First-principles data

Calculations on a pair made of F substituting for O and the O vacancy (F$_{O}$–V$_{O}$) in baddeleyite (ZrO$_2$) (charge 0, spin 1/2, on the O site with 4 Zr at a mean 2.21 Å and the O site with 3 Zr at a mean 2.09 Å, about C1 symmetry, nucleus: Zr with 6 O at 2.06 to 2.26 Å, 3.34 Å from the atom with the most spin) with r2SCAN on HSE06 geometries (remark: hardly checked against measurements for such a metal; the orbital term is left out, and may be large; the isotropic part lacks core polarization; in a test radical the isotropic part was over 25% off the all-electron value) yield a b(⁹¹Zr) (axial hf coupling, A∥ = a + 2b) of -4.36 MHz. With HSE06 on r2SCAN geometries, we obtain for an O atom (of a hydroxyl; neighbours Ga at 1.99 Å (which has 5 O), In at 2.23 Å (4 O), In at 2.33 Å (6 O); H at 1.033 Å; 1.03 Å from the defect) at an O vacancy holding two H (charge +2; as one H on metal and a hydroxyl; the missing O was bonded to 3 In and 1 Zn; nearest metals In at 1.9 Å, In at 2.3 Å, Zn at 2.6 Å, In at 2.8 Å and In at 3.4 Å) in a-InGaZnO (In:Ga:Zn = 10:1:1) (remark: such values missed their lab check; a learned potential made the glass; the sign means little, as η is near 1) a ¹⁷O quadrupole coupling constant (C_Q) of 2.42 MHz and a quadrupole asymmetry parameter η of 0.81.